Computed values

mTASK gives monoclinic potassium silver zinc sulfide (KAgZnS2) (space group P2/c, no. 13) a hole mass (harmonic mean over directions) of 0.635 m_e. SCAN+rVV10 gives NaRhTe2 (space group P-3m1) a hole mass (harmonic mean over directions) of 0.535 m_e. mTASK gives trigonal LaHfSbO6 (space group P312, no. 149) (remark: doubtful) a hole mass (harmonic mean over directions) of 2.480 m_e. EV93 gives CaLa2ZrO6 (space group R3) a hole mass (harmonic mean over directions) of 2.341 m_e. EV93 predicts that cubic sodium lithium telluride (Na7LiTe4) (space group P-43m, no. 215) has a hole mass (harmonic mean over directions) of 0.793 m_e. mBJ predicts that SrMg2S3 (space group P-3m1) has a hole mass (harmonic mean over directions) of 0.638 m_e. r2SCAN predicts that cubic Ti-Ir-Zn-Al compound TiIrZnAl (space group F-43m, no. 216) has a hole mass (harmonic mean over directions) of 0.623 m_e. r2SCAN predicts that orthorhombic Ca2AlNO2 (space group Cmc2_1, no. 36) (remark: doubtful) has a hole mass (harmonic mean over directions) of 4.407 m_e. PBEsol gives monoclinic potassium lithium fluoride (KLi5F6) (space group C2/m, no. 12) (remark: doubtful) a hole mass (harmonic mean over directions) of 2.711 m_e. rVV10 predicts that rhombohedral hafnium platinum selenide (Hf2PtSe6) (space group R-3, no. 148) has a hole mass (harmonic mean over directions) of 0.313 m_e, a shear modulus (Hill average) of 16.63 GPa, a Young's modulus (Hill average) of 42.93 GPa, an elastic constant C11 of 86.92 GPa and an elastic constant C12 of 32.05 GPa. r2SCAN gives tetragonal Li2CdGeSe4 (space group I-42m, no. 121) a hole mass (harmonic mean over directions) of 0.735 m_e. PBEsol predicts that tetragonal gallium aluminum antimonide (GaAl4Sb5) (space group I-4m2, no. 119) has a hole mass (harmonic mean over directions) of 0.160 m_e, a shear modulus (Hill average) of 29.29 GPa, a Young's modulus (Hill average) of 74.30 GPa, an elastic constant C11 of 98.24 GPa and an elastic constant C12 of 22.69 GPa. MS-PBEl predicts that tetragonal Cs2Li2SeTe (space group P4mm, no. 99) (remark: doubtful) has a hole mass (harmonic mean over directions) of 0.966 m_e. r2SCAN predicts that rhombohedral sodium platinum sulfide (NaPt2S3) (space group R-3m, no. 166) has a hole mass (harmonic mean over directions) of 1.196 m_e. r2SCAN gives tetragonal lutetium tantalum oxide (LuTaO4) (space group I-4m2, no. 119) a hole mass (harmonic mean over directions) of 2.576 m_e. r2SCAN+D3(BJ) gives monoclinic yttrium scandium gold oxide (Y2ScAu3O6) (space group C2/m, no. 12) (remark: doubtful) a hole mass (harmonic mean over directions) of 0.516 m_e.